Calculations on Sr2La2NaLiS2Se4 (space group Amm2) with PBEsol yield a bulk elastic modulus of 44 GPa. Calculations on ordered AlAs₀.₂Sb₀.₈ (space group No. 160) (+0.75% shear deformation between [0001] and [112̄0]) with r²SCAN yield a minimum optical phonon frequency ω_min at the Γ point (imaginary modes negative) of 40.61 cm⁻¹. With r²SCAN, we obtain for TaCu2Al (space group P4mm) a ρ_ab (phonon-limited, 300 K) of 12.24 uOhm cm, a c-axis ρ_e-ph at 300 K of 14.63 uOhm cm, a total EPC strength λ of 0.307 and a mean free path l_e of conduction electrons at 300 K of 9.657 nm. With HSE06, we obtain for ordered GeAs₀.₅P₀.₅ (space group No. 109) a computed E_g of 0.00 eV. Calculations on LaInTe₂ (space group No. 160) (+2% [112̄0] uniaxial strain) with mBEEF yield an atomic volume of 39.0 Å³ per atom. With PET-OMat-S (machine-learned potential), we obtain for SnSi3O8 (space group Pmmm) a bulk elastic modulus of 233 GPa. Calculations on ScIrRh₆ (space group No. 225) with r2SCAN+SOC yield a ΔE_f of -0.40 eV per atom. With r2SCAN0, we obtain for CsOsF₆ (cesium hexafluoroosmate(V)) (space group No. 148) (uniaxially strained by +3% along [11̄00], zero transverse strain) a magnetization M of 0.38 μB/atom. Calculations on LiBiOSe (space group No. 129) (ε_biax = -0.75% in the (001) plane) with r2SCAN+D3(BJ) yield a low-frequency dielectric constant of 66.1. Calculations on CsMg2GaSe4 (space group I-42m) with r²SCAN yield a hole eff. mass (directional harmonic avg.) of 0.803 m_0. With r2SCAN+D3(BJ), we obtain for Zn2GeSiP4 (space group I-4) an atomic volume of 19.1 Å³ per atom. With PBEsol, we obtain for Sr2Ru4Si3Ge (space group Amm2) (at 5 GPa) an atomic volume of 17.1 Å³ per atom. Calculations on K₂IClF₂ (space group No. 107) with HSE06 yield an a-axis length of 3.932 Å, a c-axis length of 20.35 Å, a density of 2.939 g cm⁻³, a mean nearest-neighbor separation of 2.475 Å and an avg. distance from I to its 2 NNs of 2.369 Å. Calculations on AlBiO₄ (space group No. 65) with HSE06 yield a computed E_g of 1.64 eV. With r2SCAN+rVV10, we obtain for Ga₂SbBi (space group No. 122) a N(E) within ~0.2 eV of E_F of 0.012 states/eV per atom. With r²SCAN, we obtain for Fr2ScInI6 (space group Fm-3m) a density of 4.770 g cm⁻³, a mean nearest-neighbor separation of 3.234 Å, an a-axis length of 12.39 Å and an average Sc-site bond length (6 nearest neighbors) of 2.894 Å.